Computed values

Compound	Space group	System	Functional	Remark	Result
a-TiO₂ with a surface OH coverage of 4.1 per nm²	-	reaction Ru(acac)3 → Ru(acac)2* + acac* (Ru(acac)3 = tris(acetylacetonato)ruthenium), 1.46 nm² cell	r2SCAN+rVV10	one patch of a glass that a learned potential made	Ru–O bond length of the newly formed bond in the product 2.09 Å; O–Ti bond length of the newly formed bond in the product 2.00 Å
3C-SiC	-	Ta_C defect, charge +3, Ta relaxed off the site, like an interstitial beside a vacancy, no free-carrier scattering, 1e20 defects/cm³	r2SCAN + T-matrix and Boltzmann transport	this method missed its lab check on dopants that give free carriers; the defect's scattering is probably a little low	average inverse phonon lifetime due to defects at 2 THz 5.1 ns⁻¹; average inverse phonon lifetime due to defects at 3 THz 120 ns⁻¹; average inverse phonon lifetime due to defects at 4 THz 630 ns⁻¹; average inverse phonon lifetime due to defects at 6 THz 330 ns⁻¹; average inverse phonon lifetime due to defects at 8 THz 230 ns⁻¹; average inverse phonon lifetime due to defects at 12 THz 220 ns⁻¹
wurtzite GaN	P63mc	Zr on Ga's site, charge +1, no free-carrier scattering, 1e20 defects/cm³	PBEsol (partly with r2SCAN force constants) + T-matrix and Boltzmann transport	the same calculation in r2SCAN missed its lab check on dopants that give free carriers; the defect's scattering is probably a little low; from a small supercell, whose images affect the defect strongly	average defect scattering rate of 1 THz phonons from the force-constant difference alone 0.10 ns⁻¹; average defect scattering rate of 1.5 THz phonons from the force-constant difference alone 0.52 ns⁻¹; average defect scattering rate of 2 THz phonons from the force-constant difference alone 1.7 ns⁻¹; average defect scattering rate of 3 THz phonons from the force-constant difference alone 11 ns⁻¹; average defect scattering rate of 4 THz phonons from the force-constant difference alone 38 ns⁻¹; average defect scattering rate of 6 THz phonons from the force-constant difference alone 13 ns⁻¹
isolated slab with 5 metal-atom layers built from bulk ferroelectric Pca21 Hf₀.₅Zr₀.₅O₂ in the (111) orientation	-	polar axis c, Hf and Zr in alternate planes, with 1 × (O replaced by N on the positive face and H⁺ added on the negative face) per 45 Å² cell	LDA on r2SCAN+rVV10 geometries	not checked against measurements; sensitive to the arrangement of H	vacuum level difference between the polar faces (positive minus negative) 0.69 eV
HfF₄(100) with one added HfF₄ unit	-	ligand transfer F* + HCl → Cl* + HF, which hands Cl to the added Hf atom (originally bonded to 6 F), 1.52 nm² cell	r2SCAN+rVV10	-	new Cl–Hf bond length in the product 2.33 Å
Ge	No. 227	B dopant on the Ge lattice site at the Shockley partial with 90° between its line and Burgers vector, Burgers vector 1/6⟨112⟩, line along ⟨110⟩, glide plane (111), core structure: glide set, with the double-period reconstruction, one defect per 16.1 Å of line	HSE06 on r2SCAN geometries	the same calculation in r2SCAN missed its lab check in Si; an electronic state is unsure	segregation energy to the dislocation for charge state -1, sign chosen so that positive means attraction 0.38 eV
diamond cubic Si	Fd-3m	Ge on Si's site next to interstitial H, charge 0, spin 1/2, about C3v symmetry, nucleus: Si with 1 H at 1.58 Å and 3 Si at 2.32 Å, 3.29 Å from the atom with the most spin	HSE	this charge is never the stable one; probably depends on the cell's size; the isotropic part lacks core polarization	²⁹Si isotropic hf coupling (A_xx + A_yy + A_zz)/3 -90.4 MHz; axial component b of the ²⁹Si hyperfine tensor (A∥ = a + 2b) -18.7 MHz
alpha-Al₂O₃	No. 167	Hᵢ–F_O complex, charge +1, spin 1/2, about C1 symmetry, nucleus: H with 2 Al at 1.93 to 2.02 Å, 5 O at 1.99 to 2.06 Å and 1 F at 2.01 Å, part of the defect and with the most spin	PBEsol on HSE06 geometries	this charge is never the stable one	A_iso(¹H) 1257 MHz; ¹H anisotropic hyperfine constant b (A∥ = a + 2b) 7.99 MHz; spin-up minus spin-down electron count in the atom's Voronoi cell 0.611 electrons